Calculated properties

r²SCAN+rVV10 predicts that the (100) surface of VSe2I2 [C2/m] has a surface energy σ of 0.23 J/m2. HSEsol predicts that zinc-blende AlP has a magnetic moment of 0.00 μB/atom. r²SCANh gives BiAl2Se4 [P4/nnc] a magnetic moment of 0.00 μB/atom. r²SCAN+rVV10 predicts that a (102) slab of La3RhBi [Pnma] has a surface energy σ of 0.93 J/m2. r²SCAN+U predicts that Cd2Mn3O8 [C2/m] (remark: the magnetic order is undecided) has a magnetic moment of 0.69 μB/atom. r2SCAN gives BaY2S4 [Pnma] an ε_∞ (r2SCAN) of 5.43. band alignment in G0W0 (on r²SCAN's bands) gives the (100) surface of ZnAl2Te4 [I-4] (remark: about 0.4 eV less on a face of like energy) a G0W0 ionization potential of 7.01 eV and a G0W0 electron affinity of the most stable surface of 4.07 eV. r2SCAN predicts that Co2Ir [Cm] (remark: 38% if the elements aren't told apart) has a Wulff area fraction of the main facet family of 23 %. G0W0 from r²SCAN (with r²SCAN's spin-orbit coupling added) gives ZnHfN2 [P3m1] a smallest direct bandgap in single-shot GW (G₀W₀) with spin–orbit effects of 3.71 eV and a theoretical difference between the direct and fundamental band gaps (G0W0+SOC) of 0.37 eV. r2SCAN gives AlN a mass density of 3.28 g/cm³, a decomposition energy ΔE_d (compound minus competing phases) of -1634 meV atom⁻¹ and an atomisation energy per atom of 5.83 eV/atom. Experimentally, AlN (P63mc) has a density of 3.255 g/cm³ (ceramic, 98-99.8% purity) and a cohesive energy of 5.76 eV per atom (heats of formation). r²SCAN+rVV10 gives BiSc4Te3 [P6_3/mmc] a formation energy of -1.24 eV/atom. r2SCAN predicts that Ca3CoC4 [C2/m] has a magnetic moment of 0.00 μB/atom. r²SCAN+U gives Li2NiW2O8 [P-1] a shear modulus G of 68 GPa and a Young's modulus E of 172 GPa. r2SCAN predicts that Ca47MoSn16O16 [I4/mmm] has a mean atomic volume of 22.2 Å³ per atom. r²SCAN, against HSE06's band edges predicts that interstitial Na in Sr7W4O19 [C2/m] has a donor ionisation energy (E_C − E_D) of 0.58 eV and a min(E_T − E_V, E_C − E_T) for the deepest defect level of 0.58 eV. the study of a defect in HSE06 (with r²SCAN+rVV10's lattice and size correction) predicts that a Sc_Sr center in Sr2SeBr2 [P-3m1] has a HSE06 donor ionization energy of 1.15 eV and a deepest defect energy level above the VBM or below the CBM, whichever is closer (DFT-HSE06) of 1.15 eV.